Relaxed structures from a DFT study of these cases:
- MoOCl4 adsorbed on Mo(110), with half a layer of O in threefold hollows (2×1)
- the reaction MoOCl4 → MoOCl3* + Cl* on Mo(110), with half a layer of O in threefold hollows (2×1)
- the reaction MoOCl4 → MoCl3* + O* + Cl* (in which further bonds part too) on Mo(110), with half a layer of O in threefold hollows (2×1)

They can include metastable forms and reference structures, such as a clean host or a free molecule. Learned potentials proposed many of the starting structures, and made any amorphous part.

A slab (Cl4Mo65O9), relaxed in r2SCAN+rVV10 with the first 32 atoms held:
78
Lattice="10.8912 0 0 -3.6304 10.2683 0 0 0 27.5" pbc="T T F"
Mo 0.908 1.284 6
Mo 3.63 1.284 6
Mo 6.353 1.284 6
Mo 9.076 1.284 6
Mo 0 3.851 6
Mo 2.723 3.851 6
Mo 5.446 3.851 6
Mo 8.168 3.851 6
Mo -0.908 6.418 6
Mo 1.815 6.418 6
Mo 4.538 6.418 6
Mo 7.261 6.418 6
Mo -1.815 8.985 6
Mo 0.908 8.985 6
Mo 3.63 8.985 6
Mo 6.353 8.985 6
Mo 0 0 8.223
Mo 2.723 0 8.223
Mo 5.446 0 8.223
Mo 8.168 0 8.223
Mo -0.908 2.567 8.223
Mo 1.815 2.567 8.223
Mo 4.538 2.567 8.223
Mo 7.261 2.567 8.223
Mo -1.815 5.134 8.223
Mo 0.908 5.134 8.223
Mo 3.63 5.134 8.223
Mo 6.353 5.134 8.223
Mo -2.723 7.701 8.223
Mo 0 7.701 8.223
Mo 2.723 7.701 8.223
Mo 5.446 7.701 8.223
Mo 3.611 1.296 10.405
Mo 2.709 3.868 10.419
Mo 1.799 6.442 10.425
Mo 0.883 9.002 10.421
Mo 6.334 8.998 10.425
Mo 0.888 1.305 10.488
Mo 6.338 1.283 10.47
Mo 9.061 1.306 10.457
Mo 5.442 3.847 10.471
Mo 8.15 3.843 10.454
Mo 0.001 3.873 10.481
Mo -0.915 6.438 10.489
Mo 4.529 6.423 10.479
Mo 7.254 6.427 10.454
Mo -1.827 9.004 10.465
Mo 3.624 8.994 10.478
Mo 10.792 0.028 12.638
Mo 5.317 0.093 12.607
Mo 4.447 2.663 12.61
Mo 3.538 5.238 12.613
Mo 2.586 7.774 12.643
Mo 1.854 2.538 12.671
Mo 7.267 2.565 12.746
Mo 9.909 2.624 12.722
Mo 0.929 5.099 12.686
Mo 6.35 5.13 12.727
Mo 9.008 5.147 12.656
Mo -0.007 7.646 12.69
Mo 5.399 7.716 12.667
Mo 7.994 7.805 12.683
Mo -0.899 10.227 12.667
Mo 4.521 10.247 12.684
O 1.295 0.908 13.782
O 6.699 0.865 13.805
O 0.54 3.485 13.833
O 5.802 3.487 13.832
O 4.922 6.098 13.809
O 3.985 8.636 13.806
O -1.378 8.652 13.792
O -0.447 6.039 13.933
O 7.825 6.172 13.987
Cl 8.705 2.773 14.885
Mo -1.862 5.302 15.445
Cl -1.686 7.373 16.395
Cl -0.108 4.53 16.637
Cl 7.196 4.85 16.69

A slab (Cl4Mo65O9), relaxed in r2SCAN+rVV10 with the first 32 atoms held:
78
Lattice="10.8912 0 0 -3.6304 10.2683 0 0 0 27.5" pbc="T T F"
Mo 0.908 1.284 6
Mo 3.63 1.284 6
Mo 6.353 1.284 6
Mo 9.076 1.284 6
Mo 0 3.851 6
Mo 2.723 3.851 6
Mo 5.446 3.851 6
Mo 8.168 3.851 6
Mo -0.908 6.418 6
Mo 1.815 6.418 6
Mo 4.538 6.418 6
Mo 7.261 6.418 6
Mo -1.815 8.985 6
Mo 0.908 8.985 6
Mo 3.63 8.985 6
Mo 6.353 8.985 6
Mo 0 0 8.223
Mo 2.723 0 8.223
Mo 5.446 0 8.223
Mo 8.168 0 8.223
Mo -0.908 2.567 8.223
Mo 1.815 2.567 8.223
Mo 4.538 2.567 8.223
Mo 7.261 2.567 8.223
Mo -1.815 5.134 8.223
Mo 0.908 5.134 8.223
Mo 3.63 5.134 8.223
Mo 6.353 5.134 8.223
Mo -2.723 7.701 8.223
Mo 0 7.701 8.223
Mo 2.723 7.701 8.223
Mo 5.446 7.701 8.223
Mo 9.067 1.292 10.42
Mo 2.704 3.865 10.418
Mo 8.148 3.87 10.424
Mo 1.802 6.432 10.424
Mo 7.248 6.436 10.431
Mo 0.884 9.003 10.438
Mo 6.347 8.992 10.422
Mo 0.906 1.291 10.478
Mo 3.627 1.303 10.452
Mo 6.335 1.3 10.503
Mo -0.009 3.86 10.477
Mo 5.444 3.869 10.475
Mo -0.924 6.434 10.489
Mo 4.53 6.419 10.472
Mo -1.826 8.985 10.48
Mo 3.623 8.995 10.476
Mo 10.774 0.058 12.648
Mo 9.855 2.64 12.616
Mo 3.517 5.171 12.623
Mo 8.957 5.216 12.634
Mo 2.597 7.813 12.632
Mo 2.712 0.025 12.702
Mo 5.392 0.028 12.69
Mo 7.282 2.536 12.681
Mo 1.778 2.567 12.669
Mo 4.386 2.672 12.681
Mo 0.913 5.118 12.691
Mo 6.353 5.085 12.678
Mo 0.048 7.681 12.667
Mo 5.451 7.654 12.677
Mo 8.047 7.752 12.655
Mo 4.561 10.236 12.653
O 6.876 0.915 13.814
O 1.281 0.97 13.804
O 0.362 3.503 13.794
O 5.897 3.499 13.82
O 4.897 6.011 13.793
O -0.53 6.062 13.798
O 4.037 8.609 13.788
O -1.257 8.616 13.954
Cl 4.145 0.946 14.621
Cl 6.977 8.531 14.858
Mo -1.524 8.216 15.866
Cl 0.755 7.864 16.039
Cl -2.171 6.227 16.762
O -1.723 9.509 16.876

A slab (Cl4Mo65O9), relaxed in r2SCAN+rVV10 with the first 32 atoms held:
78
Lattice="10.8912 0 0 -3.6304 10.2683 0 0 0 27.5" pbc="T T F"
Mo 0.908 1.284 6
Mo 3.63 1.284 6
Mo 6.353 1.284 6
Mo 9.076 1.284 6
Mo 0 3.851 6
Mo 2.723 3.851 6
Mo 5.446 3.851 6
Mo 8.168 3.851 6
Mo -0.908 6.418 6
Mo 1.815 6.418 6
Mo 4.538 6.418 6
Mo 7.261 6.418 6
Mo -1.815 8.985 6
Mo 0.908 8.985 6
Mo 3.63 8.985 6
Mo 6.353 8.985 6
Mo 0 0 8.223
Mo 2.723 0 8.223
Mo 5.446 0 8.223
Mo 8.168 0 8.223
Mo -0.908 2.567 8.223
Mo 1.815 2.567 8.223
Mo 4.538 2.567 8.223
Mo 7.261 2.567 8.223
Mo -1.815 5.134 8.223
Mo 0.908 5.134 8.223
Mo 3.63 5.134 8.223
Mo 6.353 5.134 8.223
Mo -2.723 7.701 8.223
Mo 0 7.701 8.223
Mo 2.723 7.701 8.223
Mo 5.446 7.701 8.223
Mo 3.609 1.296 10.433
Mo 9.059 1.294 10.414
Mo 8.15 3.858 10.412
Mo 1.801 6.424 10.446
Mo 7.242 6.437 10.423
Mo 0.899 9.002 10.434
Mo 6.334 9.002 10.42
Mo 0.895 1.282 10.461
Mo 6.35 1.289 10.48
Mo -0.012 3.851 10.465
Mo 2.709 3.871 10.469
Mo 5.423 3.873 10.503
Mo -0.912 6.427 10.471
Mo 4.528 6.431 10.495
Mo -1.823 8.993 10.481
Mo 3.625 8.992 10.482
Mo 10.797 0.107 12.612
Mo 4.493 2.566 12.644
Mo 9.898 2.673 12.607
Mo 8.951 5.21 12.611
Mo 2.615 7.749 12.647
Mo 8.052 7.794 12.628
Mo 5.346 0.109 12.652
Mo 7.293 2.538 12.681
Mo 1.798 2.574 12.694
Mo 6.376 5.095 12.676
Mo 0.867 5.166 12.707
Mo 3.506 5.223 12.745
Mo -0.009 7.711 12.679
Mo 5.467 7.664 12.678
Mo 4.573 10.236 12.684
Mo -0.898 10.259 12.692
O 1.32 0.912 13.818
O 6.789 0.903 13.814
O 0.369 3.49 13.825
O 5.921 3.466 13.827
O -0.596 6.099 13.791
O 5.075 6.066 13.85
O -1.434 8.64 13.802
O 4.048 8.626 13.797
O 3.259 3.376 14.093
Cl 2.257 5.952 14.841
Mo 3.335 3.669 15.95
Cl 4.087 1.578 16.341
Cl 4.907 4.909 16.927
Cl 1.451 3.645 17.141

A slab (Cl4Mo65O9), relaxed in r2SCAN+rVV10 with the first 32 atoms held:
78
Lattice="10.8912 0 0 -3.6304 10.2683 0 0 0 27.5" pbc="T T F"
Mo 0.908 1.284 6
Mo 3.63 1.284 6
Mo 6.353 1.284 6
Mo 9.076 1.284 6
Mo 0 3.851 6
Mo 2.723 3.851 6
Mo 5.446 3.851 6
Mo 8.168 3.851 6
Mo -0.908 6.418 6
Mo 1.815 6.418 6
Mo 4.538 6.418 6
Mo 7.261 6.418 6
Mo -1.815 8.985 6
Mo 0.908 8.985 6
Mo 3.63 8.985 6
Mo 6.353 8.985 6
Mo 0 0 8.223
Mo 2.723 0 8.223
Mo 5.446 0 8.223
Mo 8.168 0 8.223
Mo -0.908 2.567 8.223
Mo 1.815 2.567 8.223
Mo 4.538 2.567 8.223
Mo 7.261 2.567 8.223
Mo -1.815 5.134 8.223
Mo 0.908 5.134 8.223
Mo 3.63 5.134 8.223
Mo 6.353 5.134 8.223
Mo -2.723 7.701 8.223
Mo 0 7.701 8.223
Mo 2.723 7.701 8.223
Mo 5.446 7.701 8.223
Mo 3.614 1.304 10.434
Mo 9.057 1.301 10.42
Mo 8.175 3.847 10.422
Mo 2.729 3.865 10.446
Mo 1.809 6.442 10.442
Mo 7.249 6.438 10.411
Mo 0.887 8.995 10.422
Mo 6.33 8.995 10.421
Mo 0.884 1.303 10.479
Mo 6.33 1.304 10.483
Mo -0.006 3.848 10.463
Mo 5.446 3.866 10.485
Mo -0.91 6.423 10.47
Mo 4.521 6.434 10.502
Mo -1.825 8.998 10.482
Mo 3.622 9.003 10.476
Mo 5.306 0.032 12.617
Mo 10.743 0.049 12.605
Mo 1.824 2.585 12.622
Mo 8.99 5.194 12.591
Mo 8.041 7.766 12.624
Mo 7.252 2.508 12.669
Mo 9.789 2.553 12.734
Mo 6.406 5.089 12.658
Mo 0.925 5.183 12.677
Mo 3.594 5.178 12.668
Mo -0.044 7.712 12.669
Mo 5.459 7.664 12.68
Mo 2.568 7.783 12.687
Mo -0.921 10.249 12.684
Mo 4.524 10.208 12.663
Mo 4.396 2.63 12.78
O 6.699 0.875 13.784
O 1.267 0.953 13.82
O 0.464 3.5 13.841
O 5.964 3.509 13.835
O 5.078 6.042 13.809
O -0.548 6.075 13.776
O -1.467 8.639 13.802
O 4.07 8.625 13.818
Cl 2.343 6.078 14.624
Cl 3.502 2.544 15.163
Cl 9.52 1.975 15.273
Mo 1.024 2.442 15.548
O 1.082 3.742 16.566
Cl 1.278 0.595 16.894

A slab (Cl4Mo65O9), relaxed in r2SCAN+rVV10 with the first 32 atoms held:
78
Lattice="10.8912 0 0 -3.6304 10.2683 0 0 0 27.5" pbc="T T F"
Mo 0.908 1.284 6
Mo 3.63 1.284 6
Mo 6.353 1.284 6
Mo 9.076 1.284 6
Mo 0 3.851 6
Mo 2.723 3.851 6
Mo 5.446 3.851 6
Mo 8.168 3.851 6
Mo -0.908 6.418 6
Mo 1.815 6.418 6
Mo 4.538 6.418 6
Mo 7.261 6.418 6
Mo -1.815 8.985 6
Mo 0.908 8.985 6
Mo 3.63 8.985 6
Mo 6.353 8.985 6
Mo 0 0 8.223
Mo 2.723 0 8.223
Mo 5.446 0 8.223
Mo 8.168 0 8.223
Mo -0.908 2.567 8.223
Mo 1.815 2.567 8.223
Mo 4.538 2.567 8.223
Mo 7.261 2.567 8.223
Mo -1.815 5.134 8.223
Mo 0.908 5.134 8.223
Mo 3.63 5.134 8.223
Mo 6.353 5.134 8.223
Mo -2.723 7.701 8.223
Mo 0 7.701 8.223
Mo 2.723 7.701 8.223
Mo 5.446 7.701 8.223
Mo 3.613 1.292 10.443
Mo 9.063 1.301 10.414
Mo 8.167 3.867 10.422
Mo 7.233 6.432 10.417
Mo -1.838 8.971 10.434
Mo 0.898 9.01 10.438
Mo 6.335 9.012 10.439
Mo 0.902 1.272 10.461
Mo 6.348 1.29 10.451
Mo -0.002 3.853 10.485
Mo 2.707 3.868 10.493
Mo 5.43 3.878 10.457
Mo -0.909 6.425 10.469
Mo 1.809 6.434 10.459
Mo 4.5 6.444 10.515
Mo 3.618 9.018 10.476
Mo 10.78 0.151 12.641
Mo 4.543 2.623 12.632
Mo 9.961 2.617 12.617
Mo 6.283 5.143 12.618
Mo -0.056 7.696 12.647
Mo 8.02 7.743 12.599
Mo -0.959 10.196 12.627
Mo 7.278 2.541 12.674
Mo 0.817 5.151 12.749
Mo 8.882 5.201 12.662
Mo 5.429 7.663 12.683
Mo 2.575 7.781 12.66
Mo 4.555 10.228 12.669
Mo 5.312 0.078 12.805
Mo 1.851 2.551 12.794
Mo 3.498 5.175 12.798
O 6.894 0.937 13.837
O 5.947 3.506 13.805
O 8.625 3.539 13.797
O -0.596 6.129 13.797
O -1.478 8.586 13.767
O 4.06 8.637 13.817
O 5.029 6.067 13.863
O 1.44 0.807 14.013
O 3.341 3.369 14.096
Cl 0.422 3.456 14.577
Mo 3.197 1.466 14.742
Cl 2.241 6.248 14.653
Cl 1.095 10.004 15.296
Cl 2.568 1.831 16.923

A slab (Cl4Mo65O9), relaxed in r2SCAN+rVV10 with the first 32 atoms held:
78
Lattice="10.8912 0 0 -3.6304 10.2683 0 0 0 27.5" pbc="T T F"
Mo 0.908 1.284 6
Mo 3.63 1.284 6
Mo 6.353 1.284 6
Mo 9.076 1.284 6
Mo 0 3.851 6
Mo 2.723 3.851 6
Mo 5.446 3.851 6
Mo 8.168 3.851 6
Mo -0.908 6.418 6
Mo 1.815 6.418 6
Mo 4.538 6.418 6
Mo 7.261 6.418 6
Mo -1.815 8.985 6
Mo 0.908 8.985 6
Mo 3.63 8.985 6
Mo 6.353 8.985 6
Mo 0 0 8.223
Mo 2.723 0 8.223
Mo 5.446 0 8.223
Mo 8.168 0 8.223
Mo -0.908 2.567 8.223
Mo 1.815 2.567 8.223
Mo 4.538 2.567 8.223
Mo 7.261 2.567 8.223
Mo -1.815 5.134 8.223
Mo 0.908 5.134 8.223
Mo 3.63 5.134 8.223
Mo 6.353 5.134 8.223
Mo -2.723 7.701 8.223
Mo 0 7.701 8.223
Mo 2.723 7.701 8.223
Mo 5.446 7.701 8.223
Mo 3.625 1.293 10.409
Mo 2.72 3.867 10.419
Mo 8.163 3.858 10.45
Mo 1.788 6.435 10.413
Mo 7.248 6.436 10.423
Mo 0.894 8.995 10.404
Mo 6.332 8.998 10.442
Mo 0.891 1.293 10.473
Mo 6.337 1.286 10.468
Mo 9.065 1.293 10.466
Mo -0.014 3.861 10.506
Mo 5.447 3.86 10.483
Mo -0.914 6.435 10.469
Mo 4.531 6.428 10.475
Mo -1.829 9.004 10.483
Mo 3.621 8.989 10.479
Mo 5.332 0.103 12.606
Mo 1.89 2.592 12.615
Mo 3.498 5.254 12.605
Mo 8.058 7.735 12.634
Mo 2.607 7.769 12.624
Mo -0.874 10.212 12.642
Mo 10.74 0.006 12.699
Mo 4.447 2.597 12.682
Mo 7.251 2.573 12.711
Mo 9.926 2.604 12.715
Mo 0.902 5.104 12.669
Mo 6.322 5.136 12.66
Mo 8.929 5.226 12.672
Mo 0.016 7.651 12.679
Mo 5.441 7.68 12.687
Mo 4.525 10.255 12.726
O 1.401 0.911 13.771
O 6.722 0.904 13.83
O 5.82 3.535 13.797
O -0.451 6.068 13.826
O 4.923 6.064 13.797
O -1.422 8.607 13.779
O 3.986 8.589 13.809
O 0.537 3.436 13.893
Cl 8.617 3.576 14.611
Cl 9.84 0.254 15.094
Cl 3.104 2.906 15.093
Mo 0.76 2.017 15.498
O -0.018 3.014 16.566
Cl 1.695 0.393 16.835

A slab (Cl4Mo65O9), relaxed in r2SCAN+rVV10 with the first 32 atoms held:
78
Lattice="10.8912 0 0 -3.6304 10.2683 0 0 0 27.5" pbc="T T F"
Mo 0.908 1.284 6
Mo 3.63 1.284 6
Mo 6.353 1.284 6
Mo 9.076 1.284 6
Mo 0 3.851 6
Mo 2.723 3.851 6
Mo 5.446 3.851 6
Mo 8.168 3.851 6
Mo -0.908 6.418 6
Mo 1.815 6.418 6
Mo 4.538 6.418 6
Mo 7.261 6.418 6
Mo -1.815 8.985 6
Mo 0.908 8.985 6
Mo 3.63 8.985 6
Mo 6.353 8.985 6
Mo 0 0 8.223
Mo 2.723 0 8.223
Mo 5.446 0 8.223
Mo 8.168 0 8.223
Mo -0.908 2.567 8.223
Mo 1.815 2.567 8.223
Mo 4.538 2.567 8.223
Mo 7.261 2.567 8.223
Mo -1.815 5.134 8.223
Mo 0.908 5.134 8.223
Mo 3.63 5.134 8.223
Mo 6.353 5.134 8.223
Mo -2.723 7.701 8.223
Mo 0 7.701 8.223
Mo 2.723 7.701 8.223
Mo 5.446 7.701 8.223
Mo 9.054 1.311 10.408
Mo 8.153 3.862 10.427
Mo 7.251 6.436 10.412
Mo 0.911 8.978 10.43
Mo 6.347 9.017 10.413
Mo 0.91 1.274 10.455
Mo 3.601 1.313 10.46
Mo 6.315 1.3 10.453
Mo 0.008 3.857 10.518
Mo 2.704 3.855 10.491
Mo 5.421 3.871 10.497
Mo -0.913 6.422 10.465
Mo 1.808 6.439 10.453
Mo 4.537 6.467 10.451
Mo -1.803 8.978 10.477
Mo 3.636 9.014 10.452
Mo 5.346 0.074 12.593
Mo 10.798 0.12 12.581
Mo 9.888 2.567 12.587
Mo 6.3 5.154 12.628
Mo 5.459 7.72 12.632
Mo 8.067 7.733 12.61
Mo 4.534 10.257 12.643
Mo 7.237 2.563 12.7
Mo 8.914 5.209 12.651
Mo 3.549 5.276 12.667
Mo 0.031 7.628 12.704
Mo -0.892 10.178 12.667
Mo 1.819 2.501 12.79
Mo 4.448 2.619 12.792
Mo 0.915 5.055 12.785
Mo 2.611 7.742 12.76
O 1.343 0.764 13.818
O 6.742 0.905 13.791
O 5.897 3.537 13.839
O 8.609 3.528 13.796
O -0.516 6.048 13.81
O 5.04 6.155 13.802
O -1.419 8.563 13.774
O 4.132 8.709 13.803
O 3.195 2.7 14.437
Cl 0.318 3.324 14.627
Mo 2.563 4.35 15.089
Cl 2.18 6.998 15.071
Cl 4.512 4.762 16.177
Cl 1.413 4.768 17.064

A slab (Cl4Mo65O9), relaxed in r2SCAN+rVV10 with the first 32 atoms held:
78
Lattice="10.8912 0 0 -3.6304 10.2683 0 0 0 27.5" pbc="T T F"
Mo 0.908 1.284 6
Mo 3.63 1.284 6
Mo 6.353 1.284 6
Mo 9.076 1.284 6
Mo 0 3.851 6
Mo 2.723 3.851 6
Mo 5.446 3.851 6
Mo 8.168 3.851 6
Mo -0.908 6.418 6
Mo 1.815 6.418 6
Mo 4.538 6.418 6
Mo 7.261 6.418 6
Mo -1.815 8.985 6
Mo 0.908 8.985 6
Mo 3.63 8.985 6
Mo 6.353 8.985 6
Mo 0 0 8.223
Mo 2.723 0 8.223
Mo 5.446 0 8.223
Mo 8.168 0 8.223
Mo -0.908 2.567 8.223
Mo 1.815 2.567 8.223
Mo 4.538 2.567 8.223
Mo 7.261 2.567 8.223
Mo -1.815 5.134 8.223
Mo 0.908 5.134 8.223
Mo 3.63 5.134 8.223
Mo 6.353 5.134 8.223
Mo -2.723 7.701 8.223
Mo 0 7.701 8.223
Mo 2.723 7.701 8.223
Mo 5.446 7.701 8.223
Mo 9.057 1.296 10.405
Mo 8.155 3.868 10.419
Mo 7.245 6.442 10.425
Mo 0.888 8.998 10.425
Mo 6.328 9.002 10.42
Mo 0.892 1.283 10.47
Mo 3.615 1.306 10.457
Mo 6.334 1.305 10.488
Mo -0.004 3.847 10.471
Mo 2.704 3.842 10.454
Mo 5.446 3.873 10.481
Mo -0.917 6.422 10.479
Mo 1.809 6.427 10.454
Mo 4.531 6.438 10.489
Mo -1.822 8.994 10.478
Mo 3.618 9.004 10.465
Mo 5.347 0.027 12.638
Mo 10.762 0.093 12.607
Mo 9.892 2.663 12.61
Mo 8.984 5.238 12.613
Mo 8.032 7.774 12.643
Mo 7.3 2.537 12.671
Mo 1.822 2.564 12.746
Mo 4.463 2.625 12.722
Mo 0.904 5.13 12.727
Mo 3.563 5.146 12.656
Mo 6.375 5.099 12.686
Mo 5.439 7.646 12.69
Mo -0.047 7.715 12.667
Mo 2.548 7.806 12.683
Mo -0.925 10.246 12.684
Mo 4.547 10.227 12.667
O 1.253 0.865 13.805
O 6.74 0.907 13.783
O 0.357 3.487 13.832
O 5.985 3.485 13.833
O -0.523 6.098 13.809
O -1.46 8.635 13.806
O 4.068 8.652 13.792
O 4.998 6.039 13.933
O 2.38 6.173 13.987
Cl 3.259 2.772 14.886
Mo 3.582 5.301 15.445
Cl 3.757 7.372 16.393
Cl 5.337 4.531 16.637
Cl 1.749 4.848 16.689

A slab (Cl4Mo65O9), relaxed in r2SCAN+rVV10 with the first 32 atoms held:
78
Lattice="10.8912 0 0 -3.6304 10.2683 0 0 0 27.5" pbc="T T F"
Mo 0.908 1.284 6
Mo 3.63 1.284 6
Mo 6.353 1.284 6
Mo 9.076 1.284 6
Mo 0 3.851 6
Mo 2.723 3.851 6
Mo 5.446 3.851 6
Mo 8.168 3.851 6
Mo -0.908 6.418 6
Mo 1.815 6.418 6
Mo 4.538 6.418 6
Mo 7.261 6.418 6
Mo -1.815 8.985 6
Mo 0.908 8.985 6
Mo 3.63 8.985 6
Mo 6.353 8.985 6
Mo 0 0 8.223
Mo 2.723 0 8.223
Mo 5.446 0 8.223
Mo 8.168 0 8.223
Mo -0.908 2.567 8.223
Mo 1.815 2.567 8.223
Mo 4.538 2.567 8.223
Mo 7.261 2.567 8.223
Mo -1.815 5.134 8.223
Mo 0.908 5.134 8.223
Mo 3.63 5.134 8.223
Mo 6.353 5.134 8.223
Mo -2.723 7.701 8.223
Mo 0 7.701 8.223
Mo 2.723 7.701 8.223
Mo 5.446 7.701 8.223
Mo 3.612 1.293 10.427
Mo 9.062 1.306 10.44
Mo 2.71 3.861 10.414
Mo 1.803 6.442 10.423
Mo 7.254 6.415 10.441
Mo 0.88 8.999 10.416
Mo 6.335 9.002 10.414
Mo 0.891 1.304 10.489
Mo 6.345 1.285 10.474
Mo 5.443 3.838 10.486
Mo -0.004 3.879 10.485
Mo 8.153 3.857 10.47
Mo -0.907 6.429 10.486
Mo 4.538 6.423 10.469
Mo -1.827 8.993 10.48
Mo 3.627 8.995 10.473
Mo 5.318 0.06 12.603
Mo 10.793 0.07 12.631
Mo 4.428 2.694 12.639
Mo 3.544 5.203 12.604
Mo 2.606 7.786 12.618
Mo 8.065 7.806 12.605
Mo 1.856 2.541 12.685
Mo 7.27 2.523 12.733
Mo 9.886 2.615 12.702
Mo 0.925 5.111 12.673
Mo 6.378 5.15 12.712
Mo 8.984 5.174 12.715
Mo 0.015 7.657 12.69
Mo 5.462 7.687 12.669
Mo -0.89 10.234 12.696
Mo 4.539 10.226 12.67
O 6.695 0.834 13.782
O 1.302 0.913 13.806
O 0.511 3.504 13.817
O -0.438 6.062 13.844
O 4.911 6.091 13.772
O -1.417 8.61 13.803
O 4.032 8.611 13.787
O 5.858 3.483 13.941
O 7.714 5.236 14.42
Cl 8.81 2.54 14.943
Mo 6.891 4.229 15.752
Cl 5.202 5.464 16.572
Cl 6.153 2.275 16.66
Cl 8.312 4.824 17.4

A slab (Mo64O8), relaxed in r2SCAN+rVV10 with the first 32 atoms held:
72
Lattice="10.8912 0 0 -3.6304 10.2683 0 0 0 27.5" pbc="T T F"
Mo 0.908 1.284 6
Mo 3.63 1.284 6
Mo 6.353 1.284 6
Mo 9.076 1.284 6
Mo 0 3.851 6
Mo 2.723 3.851 6
Mo 5.446 3.851 6
Mo 8.168 3.851 6
Mo -0.908 6.418 6
Mo 1.815 6.418 6
Mo 4.538 6.418 6
Mo 7.261 6.418 6
Mo -1.815 8.985 6
Mo 0.908 8.985 6
Mo 3.63 8.985 6
Mo 6.353 8.985 6
Mo 0 0 8.223
Mo 2.723 0 8.223
Mo 5.446 0 8.223
Mo 8.168 0 8.223
Mo -0.908 2.567 8.223
Mo 1.815 2.567 8.223
Mo 4.538 2.567 8.223
Mo 7.261 2.567 8.223
Mo -1.815 5.134 8.223
Mo 0.908 5.134 8.223
Mo 3.63 5.134 8.223
Mo 6.353 5.134 8.223
Mo -2.723 7.701 8.223
Mo 0 7.701 8.223
Mo 2.723 7.701 8.223
Mo 5.446 7.701 8.223
Mo 3.606 1.307 10.435
Mo 9.057 1.287 10.443
Mo 2.711 3.867 10.409
Mo 7.251 6.424 10.443
Mo 0.876 9.005 10.433
Mo 6.336 8.995 10.434
Mo 0.916 1.282 10.457
Mo 6.335 1.291 10.471
Mo -0.018 3.864 10.479
Mo 5.439 3.855 10.483
Mo 8.157 3.861 10.453
Mo -0.933 6.444 10.467
Mo 1.792 6.431 10.453
Mo 4.531 6.431 10.485
Mo -1.822 8.995 10.489
Mo 3.617 8.991 10.486
Mo 5.33 0.097 12.619
Mo 10.789 0.081 12.637
Mo 9.942 2.562 12.568
Mo 4.43 2.685 12.622
Mo 0.926 5.112 12.589
Mo 3.51 5.209 12.646
Mo 8.062 7.737 12.637
Mo 2.616 7.824 12.641
Mo 1.805 2.59 12.661
Mo 7.278 2.554 12.733
Mo 6.31 5.154 12.663
Mo 8.992 5.171 12.711
Mo 0.007 7.7 12.69
Mo 5.453 7.685 12.7
Mo 4.542 10.236 12.694
Mo -0.893 10.262 12.707
O 6.749 0.902 13.814
O 1.256 1.027 13.809
O 5.837 3.512 13.807
O 8.734 3.49 13.85
O -0.392 6.037 13.806
O 4.908 6.072 13.822
O -1.444 8.628 13.807
O 4.028 8.622 13.831

A slab (Cl4Mo65O9, net moment 2 μB), relaxed in r2SCAN+rVV10 with the first 32 atoms held:
78
Lattice="10.8912 0 0 -3.6304 10.2683 0 0 0 27.5" pbc="T T F"
Mo 0.908 1.284 6
Mo 3.63 1.284 6
Mo 6.353 1.284 6
Mo 9.076 1.284 6
Mo 0 3.851 6
Mo 2.723 3.851 6
Mo 5.446 3.851 6
Mo 8.168 3.851 6
Mo -0.908 6.418 6
Mo 1.815 6.418 6
Mo 4.538 6.418 6
Mo 7.261 6.418 6
Mo -1.815 8.985 6
Mo 0.908 8.985 6
Mo 3.63 8.985 6
Mo 6.353 8.985 6
Mo 0 0 8.223
Mo 2.723 0 8.223
Mo 5.446 0 8.223
Mo 8.168 0 8.223
Mo -0.908 2.567 8.223
Mo 1.815 2.567 8.223
Mo 4.538 2.567 8.223
Mo 7.261 2.567 8.223
Mo -1.815 5.134 8.223
Mo 0.908 5.134 8.223
Mo 3.63 5.134 8.223
Mo 6.353 5.134 8.223
Mo -2.723 7.701 8.223
Mo 0 7.701 8.223
Mo 2.723 7.701 8.223
Mo 5.446 7.701 8.223
Mo 9.056 1.295 10.406
Mo 2.704 3.842 10.446
Mo 8.155 3.868 10.421
Mo 1.803 6.43 10.449
Mo 7.242 6.439 10.427
Mo 0.888 8.998 10.426
Mo 6.327 8.995 10.426
Mo 0.889 1.279 10.467
Mo 3.614 1.305 10.454
Mo 6.337 1.301 10.487
Mo -0.007 3.849 10.465
Mo 5.451 3.86 10.483
Mo -0.916 6.424 10.48
Mo 4.522 6.428 10.504
Mo -1.822 8.996 10.477
Mo 3.618 9 10.475
Mo 5.349 0.033 12.639
Mo 10.774 0.106 12.614
Mo 9.895 2.671 12.606
Mo 3.562 5.145 12.608
Mo 8.983 5.24 12.615
Mo 8.037 7.783 12.642
Mo 7.3 2.543 12.671
Mo 1.814 2.576 12.732
Mo 4.469 2.638 12.711
Mo 0.901 5.147 12.713
Mo 6.377 5.116 12.691
Mo -0.038 7.718 12.673
Mo 5.453 7.667 12.697
Mo 2.551 7.793 12.679
Mo 4.552 10.236 12.671
Mo -0.913 10.26 12.691
O 1.273 0.89 13.81
O 6.746 0.913 13.785
O 0.351 3.497 13.822
O 5.978 3.493 13.824
O -0.522 6.102 13.809
O -1.454 8.646 13.805
O 4.065 8.645 13.791
O 4.969 6.04 13.903
O 2.417 6.089 14.027
Cl 3.217 3.084 14.829
Mo 3.566 5.673 15.689
Cl 5.391 4.728 16.644
Cl 3.841 7.744 16.552
Cl 1.821 5.186 17.038
